an optimally tuned hybrid (PBE-based, with a spin-orbit correction) gives Ag4Ge2HgS7 (space group Cc, monoclinic) a calculated E_g^dir − E_g (optimally tuned hybrid) of 0.05 eV. r²SCAN+rVV10, against HSE06's band edges predicts that B on C's site in AgC6F5 (space group Cmcm) has an energy separation between the deepest defect level and the nearest band edge of 1.85 eV and a depth of the impurity acceptor level above the top of the valence band of 1.85 eV. r²SCAN+U gives a (31-1) slab of LaNiO6SrTa (space group Cm, monoclinic) a surface formation energy of 1.26 J m⁻². r²SCAN+rVV10 gives MnNiSi2 (space group P2_1, monoclinic) a modulus of rigidity of 113 GPa and a Young's modulus of elasticity of 284 GPa. DFT-PBEsol predicts that Hf4BN3 (space group Pm-3m) has a magnetic moment per atom of 0.00 μB per atom. r²SCAN+U gives Mo31O48Sb (space group R3, rhombohedral) a formation enthalpy of -1.89 eV/atom. DFT-r2SCAN predicts that a (111) slab of alpha-lithia (remark: with the H2O split) has a ΔE_ads(H2O) at a metal/metalloid cation site of -1.11 eV and a ΔΔE_ads(H2O − NH3) at a metal/metalloid ion site of -0.85 eV. DFT-r2SCAN predicts that As12La5Ru19 (space group P-62m, hexagonal) has an incompressibility of 185 GPa. DFT-r2SCAN gives a (001) slab of AsKMg (space group P4/nmm, tetragonal) a surface formation energy of 0.17 J m⁻². DFT-r2SCAN predicts that a (103) slab of As2LaPd2 (space group I4/mmm, tetragonal) has a meta-GGA (r2SCAN) adsorption energy for *C of 3.383 eV, a r2SCAN E_ad(CH3) of 0.82 eV and a difference in adsorption energy (C minus CH3) at the r2SCAN level of 2.56 eV. DFT-r2SCAN gives a (110) slab of D03 Fe3Ga (space group Fm-3m, cubic) a meta-GGA (r2SCAN) adsorption energy for *O of -1.075 eV. r²SCAN+rVV10 gives a (010) slab of BaBiGdO6Sr (space group P2_1, monoclinic) a surface formation energy of 1.33 J m⁻². DFT-r2SCAN gives KZn4P3 (space group P4/mmm) a crystallographic density D_x of 4.09 g/cm^3, an energy above the lowest-energy combination of other phases of 11 meV per atom and a cohesive energy of the solid of 2.51 eV/atom. DFT-PBEsol predicts that Cu8Ge (space group I4/mmm, tetragonal) has a crystallographic density D_x of 9.16 g/cm^3, an energy above the lowest-energy combination of other phases of 2 meV per atom and a total DOS at the Fermi energy of 0.30 per eV per atom. DFT-r2SCAN gives Cu2Al2Se3S (space group C2) a lowest formation energy of an A_B + B_A antisite defect pair of 1.25 eV. DFT-r2SCAN gives a (10-17) slab of AgAl2Zn (space group R-3m, rhombohedral) a work function of 4.27 eV.